Computed values

Compound & Symmetry & Functional & Effective hole mass m$_{h}$* along the direction of largest mass [m_e] & Separation ΔE between the top valence band and the next lower band at the hole band edge [eV] & Minimum CB to CB+1 separation ΔE$_{min}$ around the CBM [eV] & Smallest energy separation to the next band among states near the valence band maximum [eV] & Maximum electron or hole effective mass over all directions [m_e] \\
\hline
Ge$_{3}$As$_{2}$Te$_{6}$ & R-3m & r²SCAN+rVV10 & 0.88 & 0.52 & 0.00 & 0.28 & 0.88 \\